Compound & Symmetry & Method & Remark & Bulk modulus B [GPa] \\
\hline
AsBaK & F$\bar{4}$3m & HSE06 & - & 24 \\
MoN$_2$NbTi$_2$ & Imm2 & PBEsol & - & 193 \\
CdAs$_2$ (cadmium diarsenide) & I4$_1$22 & PET-OMAD-S (machine-learned potential) & - & 41 \\
BKS$_4$Si & I$\bar{4}$ & PBEsol & - & 42 \\
Be$_2$BiPb$_2$Sb$_3$ & C2 & MACE-MPA-0 (machine-learned potential) & - & 49 \\
Ag$_2$InS$_4$Sc & I$\bar{4}$ & PBEsol & - & 64 \\
BaSrAl2Ga2O8 & P-3 & PBEsol & - & 101 \\
AsO$_8$SbScY & I$\bar{4}$m2 & MACE-MPA-0 (machine-learned potential) & - & 140 \\
Ag$_5$AuTi$_2$ & Cmmm & PBEsol & - & 139 \\
Sn3Si7 & R3m & MACE-MPA-0 (machine-learned potential) & - & 74 \\
Br$_2$GeY$_2$ & R$\bar{3}$m & rVV10 & - & 31 \\
GaNSc$_3$ & Pm$\bar{3}$m & LDA & - & 129 \\
HfCuZn6 & P4/mmm & SevenNet-0 (machine-learned potential) & doubtful: it relaxed to a cell whose proportions differ from the given one's by over 8% & 107 \\
GeO$_8$Si$_3$ & C2/m & PBEsol & - & 277 \\
Al$_2$BP$_3$ & I$\bar{4}$m2 & PET-OMAD-S (machine-learned potential) & - & 101 \\
F$_4$O$_2$Rb$_2$S & I4/mmm & HSE06 & - & 19 \\
CaF$_6$FeIn & P312 & r2SCAN & - & 30 \\
Cd$_2$Cs$_2$SnTe$_4$ & C2/m & PET-MAD-S 1.6 (machine-learned potential) & - & 19 \\
CoCr$_3$Nb$_2$ & R$\bar{3}$m & MACE-MPA-0 (machine-learned potential) & - & 192 \\
B$_6$TaTi$_2$ & P6/mmm & PBEsol & - & 285 \\
Co3RhAs4 & Pm & PBEsol & - & 179 \\
Ag$_2$CdSSe$_3$Si & Cm & SevenNet-0 (machine-learned potential) & - & 45 \\
NbRu2Mo5 & I4/mmm & PBEsol & - & 276 \\
RuPt2Li & P4/mmm & PET-OMAD-S (machine-learned potential) & - & 128 \\